Compound; Symmetry; Functional; ΔH_f [eV per atom]
NaCa2InF8; Pmmm; r²SCAN; -3.54
CsAgF5; Immm; r²SCAN; -1.70
Rb2LiRuF6; Fm-3m; r²SCAN; -2.67
Sc2Pt3In; P-3m1; r²SCAN; -1.12
BaSrEuBiO6; P-1; r²SCAN; -2.46
Zr4CoPt; I422; r²SCAN; -0.48
UPu3P4; Pm-3m; r²SCAN; -1.48
FrRb2Ga9; I-4m2; r²SCAN; -0.20
Sc3GaO; C2/m; r²SCAN; -1.55
MnPd3Zn2; Cmmm; r²SCAN; -0.57
Mn5B2P; I4/mcm; r²SCAN; -0.43
FeAgSb6; C2/m; r2SCAN+rVV10; 0.10
Ba2GdUO6; Fm-3m; r2SCAN+U; -3.53
Rb2K4Co2O5; P42/mnm; r2SCAN+U; -1.36
CuAu6Ge; I4/mmm; r²SCAN; 0.06
ScVGe; I4/mmm; r²SCAN; -0.70
Sc5Te3; P63/mcm; r²SCAN; -0.92
PuAlSiH; P-6m2; r²SCAN; -0.52
ordered CaCu2As1.5P0.5; P-4m2; r²SCAN; -0.57
Na3CoSn3S8; R-3m; r²SCAN; -0.77
NaTl3W2O8; P-3m1; r²SCAN; -1.91
MgNbNi2Sn2; R3m; r²SCAN; -0.30
C10H10Cl4N4Zn; C2/c; r2SCAN+rVV10; -0.26
MnAs2O7; P21; r2SCAN+U; -1.47